| formula | symmetry | system | method | remark | lattice contribution to the c-axis thermal conductivity at 300 K [W/m·K] | measured |
|---|---|---|---|---|---|---|
| r-BN | R3m, rhombohedral | - | rev-vdW-DF2 | doubtful | 7.310 | BN (hexagonal, P63/mmc): thermal conductivity 3 W/(m K) (along c, approximate value) |
| hexagonal PbGe | P63mc, hexagonal | - | DFT-PBEsol | doubtful; metallic, and in good metals electrons carry most of the heat; the lattice part leaves out scattering by electrons, so may be too high | 9.301 | - |
| trigonal ScInAlN3 | P-3m1, trigonal | - | DFT (r2SCAN) | doubtful | 6.455 | - |
| tetragonal Ge5Sn3 | P-4m2, tetragonal | - | DFT-PBEsol | doubtful: two programs disagree under PBEsol | 7.083 | - |
| rhombohedral BSe | R-3m, rhombohedral | - | r2SCAN+D3(BJ) | doubtful: two programs disagree under rev-vdW-DF2 | 3.832 | - |
| tetragonal AlB2N2P | I-4m2, tetragonal | external pressure of 20 GPa | DFT (r2SCAN) | doubtful: two programs disagree under PBEsol | 127.2 | - |
| tetragonal Mg3BN3 | P4/mmm, tetragonal | -1.2% [001] uniaxial strain | DFT (r2SCAN) | doubtful | 10.54 | - |
| tetragonal CuAl2PS2 | I-4m2, tetragonal | - | DFT (r2SCAN) | doubtful | 6.695 | - |
| Ga6P4AsSb | P3m1 | - | DFT (r2SCAN) | doubtful | 14.14 | - |
| rhombohedral ZnIn2GeO6 | R-3, rhombohedral | - | DFT-PBEsol | doubtful | 3.263 | - |
| MgCdC2N4 | R-3m | 1 + 1 superlattice | DFT (r2SCAN) | doubtful: two programs disagree under PBEsol | 6.965 | - |
| PdO2 | P63mc | +1.5% biaxial strain in the (0001) plane | rev-vdW-DF2 | doubtful: two programs disagree under rev-vdW-DF2 | 3.623 | - |